Simulation summary

Q: What does GGA-PBEsol give for Pd substituting for Ni (site 3 of 3) in PtNi6 [R-3m] (4.17% Pd)?
A: The D(E) averaged from about 0.4 eV below to about 0.4 eV above E_F is 1.483 states/eV per atom and the spin polarization ratio near the Fermi energy is -65.74 %.

Q: What does GGA-PBE give for Pd5CdSe [P4/mmm]?
A: The D(E) averaged from about 0.4 eV below to about 0.4 eV above E_F is 0.377 states/eV per atom.

Q: What does r²SCAN+D3(BJ)-ATM give for substitutional oxygen on the carbon site (O_{C}) (next to 2 Hf and 4 Ta) in HfTa3C4 [Pm-3m] (1 in every 16 substituted)?
A: The D(E) averaged from about 0.4 eV below to about 0.4 eV above E_F is 0.293 states/eV per atom.

Q: What does WC give for SrCaZrRuO6 [I-4]?
A: The D(E) averaged from about 0.4 eV below to about 0.4 eV above E_F is 0.294 states/eV per atom, the spin polarization ratio near the Fermi energy is -65.06 % and the largest local spin magnetic moment μ_spin is 1.341 Bohr magnetons.

Q: What does GGA-PBEsol give for Mo substituting for Nb (next to 6 N) in TaNb2CN2 [P3m1] (1 in 8)?
A: The D(E) averaged from about 0.4 eV below to about 0.4 eV above E_F is 0.305 states/eV per atom.

Q: What does PBE+D3(BJ) give for MoReS3Se [P3m1] (remark: doubtful: the cell's symmetry or starting geometry may have kept it from a lower structure)?
A: The D(E) averaged from about 0.4 eV below to about 0.4 eV above E_F is 0.378 states/eV per atom.

Q: What does r²SCAN give for Pd4GeSi [P-6]?
A: The D(E) averaged from about 0.4 eV below to about 0.4 eV above E_F is 0.209 states/eV per atom.

Q: What does GGA-PBEsol give for In substituting for Si in Ti2SiGe [C2/m] (25% In)?
A: The D(E) averaged from about 0.4 eV below to about 0.4 eV above E_F is 0.655 states/eV per atom.

Q: What does GGA-PBEsol give for a neutral Cd-on-Mg antisite in MgAg2Cd [Fm-3m] (32-atom cell)?
A: The D(E) averaged from about 0.4 eV below to about 0.4 eV above E_F is 0.274 states/eV per atom.

Task: estimate the r²SCAN result for CsCl-type RuAl.
Answer: D(E) averaged from about 0.4 eV below to about 0.4 eV above E_F 0.703 states/eV per atom

Q: What does RPBE give for Nb4C3 [R-3m]?
A: The D(E) averaged from about 0.4 eV below to about 0.4 eV above E_F is 0.348 states/eV per atom.

Q: What does GGA-PBEsol give for ScRuP [P-62m]?
A: The D(E) averaged from about 0.4 eV below to about 0.4 eV above E_F is 0.358 states/eV per atom.

Task: estimate the r²SCAN+rVV10 result for substitutional antimony on the sulfur site (Sb_{S}) in HfSTe [P-6m2] (1 in every 8 substituted).
Answer: D(E) averaged from about 0.4 eV below to about 0.4 eV above E_F 0.333 states/eV per atom

Q: What does DFT-LDA give for substitutional zinc on the tin site (Zn_{Sn}) in A15 Nb3Sn (25% Zn doping)?
A: The D(E) averaged from about 0.4 eV below to about 0.4 eV above E_F is 1.262 states/eV per atom.

Q: What does GGA-PBEsol give for substitutional tungsten on the niobium site (W_{Nb}) in HfNbN2 [P-6m2] (25% W doping)?
A: The D(E) averaged from about 0.4 eV below to about 0.4 eV above E_F is 0.352 states/eV per atom.

Task: estimate the GGA-PBE result for substitutional gold on the silver site (Au_{Ag}) in Sr2PtAgAs2 [P-6m2] (1 in every 4 substituted) (remark: doubtful).
Answer: D(E) averaged from about 0.4 eV below to about 0.4 eV above E_F 0.344 states/eV per atom

Task: estimate the DFT-LDA result for ZnSnAs2 [R3m].
Answer: D(E) averaged from about 0.4 eV below to about 0.4 eV above E_F 0.121 states/eV per atom

Task: estimate the SCAN result for fluorite-type Al2Cu [Fm-3m].
Answer: D(E) averaged from about 0.4 eV below to about 0.4 eV above E_F 0.265 states/eV per atom

Q: What does GGA-PBE give for Co8Si2VGe [Pm]?
A: The D(E) averaged from about 0.4 eV below to about 0.4 eV above E_F is 0.923 states/eV per atom, the spin polarization ratio near the Fermi energy is -9.49 % and the largest local spin magnetic moment μ_spin is 0.485 Bohr magnetons.

Q: What does GGA-PBE give for FePt4Co3 [P-4m2]?
A: The D(E) averaged from about 0.4 eV below to about 0.4 eV above E_F is 1.137 states/eV per atom, the spin polarization ratio near the Fermi energy is -46.26 % and the largest local spin magnetic moment μ_spin is 2.865 Bohr magnetons.

Q: What does GGA-PBEsol give for a neutral N vacancy (site 2 of 2) in delta-MoN [P63mc] (32-atom cell)?
A: The D(E) averaged from about 0.4 eV below to about 0.4 eV above E_F is 0.439 states/eV per atom.

Task: estimate the r²SCAN+SOC result for substitutional nitrogen on the carbon site (N_{C}) (next to 3 Nb and 3 Ta) in HfTa2Nb2C5 [Cm] (1 in every 15 substituted).
Answer: D(E) averaged from about 0.4 eV below to about 0.4 eV above E_F 0.289 states/eV per atom

Q: What does GGA-PBE give for substitutional zinc on the indium site (Zn_{In}) in InBP2 [R3m] (25% Zn doping)?
A: The D(E) averaged from about 0.4 eV below to about 0.4 eV above E_F is 0.140 states/eV per atom.

Q: What does r²SCAN give for CsCl-type LiHg [Pm-3m]?
A: The D(E) averaged from about 0.4 eV below to about 0.4 eV above E_F is 0.306 states/eV per atom.